DFT results

Calculations on a single P adatom on monolayer 1T-HfS2 with r²SCAN+rVV10 (remark: this method missed its lab check on barriers) yield a lowest hopping diffusion barrier of 0.448 eV.

Calculations on Pca2₁ HfO<sub>2</sub> with Sr on 3.12% and W on 3.12% of the cation sites (zero external stress, random alloy modelled by one Hf<sub>30</sub>SrWO<sub>64</sub> SQS) with HSE06 on r²SCAN+rVV10 geometries (remark: not checked against measurements) yield a calculated band gap (counting any defect levels) of 3.81 eV.